DFT results

| Crystal | Symmetry | Case | Method | Result |
|---|---|---|---|---|
| SrPdCdGa2 | P4/nmm | (110) surface, 8.8 Å film | PBEsol | average nearest-neighbor distance 2.681 angstrom; slab thickness d between the centres of the outermost atoms 7.561 angstrom; smallest interatomic separation 2.405 angstrom |
| tetragonal zirconium silicon telluride (ZrSiTe) | P4/nmm | (100) facet, slab thickness = 9.2 Å | PBEsol | average nearest-neighbor distance 2.719 angstrom; slab thickness d between the centres of the outermost atoms 7.841 angstrom; smallest interatomic separation 2.512 angstrom |
| niobium metal (Nb) | - | (110) surface slab, ~9 Å thick, outermost Nb replaced by Mo | PBE | average nearest-neighbor distance 2.649 angstrom; vertical height h between the lowest and highest atoms 6.551 angstrom; nearest-neighbour distance from a substitution site to the rest of the slab 2.649 angstrom |
| CoCu | P-6m2 | (11-20) surface, 9.9 Å film | PBEsol | average nearest-neighbor distance 2.376 angstrom; slab thickness d between the centres of the outermost atoms 8.596 angstrom; smallest interatomic separation 2.279 angstrom |
| PbSnTe2 | C2/m | (010) surface, 4.6 Å film | PBE | average nearest-neighbor distance 3.004 angstrom; slab thickness d between the centres of the outermost atoms 2.369 angstrom; smallest interatomic separation 2.967 angstrom |
| wurtzite indium(III) arsenide(11-20) surface | P63mc | slab thickness = 12.9 Å | PBEsol | average nearest-neighbor distance 2.617 angstrom; slab thickness d between the centres of the outermost atoms 11.22 angstrom; smallest interatomic separation 2.594 angstrom |
| Bi4Sb2Te9 | C2/m | sheet, 2 layers | PBE+D3(BJ) | average nearest-neighbor distance 3.055 angstrom; vertical height h between the lowest and highest atoms 17.76 angstrom; mean spacing of neighbouring layers 10.14 angstrom |
| orthorhombic FeCo(001) surface | Imma | slab thickness = 7.9 Å | PBEsol | average nearest-neighbor distance 2.378 angstrom; slab thickness d between the centres of the outermost atoms 6.010 angstrom; smallest interatomic separation 2.336 angstrom |
| rhombohedral AlGa2In2As5(11-20) surface | R3m | slab thickness = 8.2 Å | PBEsol | average nearest-neighbor distance 2.476 angstrom; slab thickness d between the centres of the outermost atoms 7.087 angstrom; smallest interatomic separation 2.424 angstrom |
| trigonal Zn3SSeTe(11-20) surface | P3m1 | slab thickness = 4.0 Å | PBEsol | average nearest-neighbor distance 2.344 angstrom; slab thickness d between the centres of the outermost atoms 2.875 angstrom; smallest interatomic separation 2.245 angstrom |
| barium silicide (BaSi2) | - | (11-20) surface slab, ~10 Å thick, outermost Ba replaced by Ca | PBEsol | average nearest-neighbor distance 2.719 angstrom; vertical height h between the lowest and highest atoms 8.360 angstrom; nearest-neighbour distance from a substitution site to the rest of the slab 3.401 angstrom |
| α-titanium(II) oxide(010) surface | C2/m | slab thickness = 4.1 Å | PBEsol | average nearest-neighbor distance 2.018 angstrom; slab thickness d between the centres of the outermost atoms 2.458 angstrom; smallest interatomic separation 2.010 angstrom |